Simulation summary

When SbSF [Pna21] is calculated with r²SCAN+rVV10, the average volume per atom is 20.3 Å^3/atom.
We ran r²SCAN+U on SrMnO4 [P21/c] and found that its modulus of rigidity (G) is 28 GPa and its Young modulus is 73 GPa.
When L21 Fe2TaGa is calculated with r²SCAN+rVV10, the mass density is 12.05 g cm⁻³, the decomposition energy (negative if stable) is 53 meV atom⁻¹ and the cohesion energy is 5.47 eV/atom.
When TiMoAl2Si2 [F222] is calculated with r2SCAN meta-GGA, the average volume per atom is 14.6 Å^3/atom.